Calculated properties

## β-Si3N4(0001) with 6.0 NH2 and 6.0 NH per nm², band of the symmetric N-H stretch of weakly hydrogen-bonded NH2 bonded to Si (one mode per cell) at the reacting site after the step N-MoCl4* + NH3 → N-MoCl3(NH2)* + HCl (earlier: MoCl5 binds at N-H and loses Cl as HCl; one surface proton had also moved), 1.5 nm² cell
r²SCAN+rVV10 results
remark: such values missed their lab check in r2SCAN+rVV10; the product may have lower forms; rough for a hydrogen-bonded group
Morse-estimated fundamental ν01: 3323 cm^-1

## a-SiO₂ with 4.1 surface OH sites per nm², band of the O-H stretch of weakly hydrogen-bonded OH bonded to Si (one mode per cell) at the reacting site before the step O-H* + O-Hf(NEtMe)3* → (O)2Hf(NEtMe)2* + HNEtMe (earlier: Hf(NEtMe)4 binds at O-H and loses NEtMe as HNEtMe), cell area 1.5 nm²
r²SCAN+rVV10 results
remark: such values missed their lab check in r2SCAN+rVV10; one small patch, and a learned potential made the glass; rough for a hydrogen-bonded group
Morse-estimated fundamental ν01: 3541 cm^-1

## AlN(10-10), with one NH2 on each top Al and one H on each top N, band of the less bonded N-H stretch of hydrogen-bonded NH2 bonded to Al (one mode per cell) at the reacting site after the step N-H* + SiMe3(NMe2) → N-SiMe3* + HNMe2, 0.9 nm² cell
r²SCAN+rVV10 results
remark: the product may have lower forms; rough for a hydrogen-bonded group
Morse-estimated fundamental ν01: 3434 cm^-1

## hydroxylated α-Al2O3(0001), with 15.3 bridging OH per nm², band of the O-H stretch of weakly hydrogen-bonded OH bonded to two Al (mixed with the O-H stretch of OH bonded to two Al; one mode per cell) at the reacting site after the step O-H* + SiH2Cl2 → O-SiH2Cl* + HCl, 1.4 nm² cell
r²SCAN+rVV10 results
remark: such values missed their lab check in r2SCAN+rVV10; the product may have lower forms; rough for a hydrogen-bonded group
Morse-estimated fundamental ν01: 3595 cm^-1

## GaN(0001) slab with its topmost Ga atoms present as 75% Ga–NH₂ and 25% Ga–NH₃, band of the less bonded N-H stretch of hydrogen-bonded NH2 bonded to Ga (3 modes per cell), cell area 1.0 nm²
r²SCAN+rVV10 results
remark: the slab has an unscreened polarization field; rough for a hydrogen-bonded group
Morse-estimated fundamental ν01: 3320 cm^-1

## hydroxylated (1̄11) surface of monoclinic HfO₂ with 2.3 terminal OH/nm² and 2.3 bridging OH/nm², band of the O-H stretch of hydrogen-bonded OH bonded to two Hf (the lower in wavenumber of 2 such; one mode per cell) at the reacting site after the step O-H* + Hf(OMe)4 → O-Hf(OMe)3* + MeOH, cell area 1.3 nm²
r²SCAN+rVV10 results
remark: such values missed their lab check in r2SCAN+rVV10; the product may have lower forms; rough for a hydrogen-bonded group
Morse-estimated fundamental ν01: 2985 cm^-1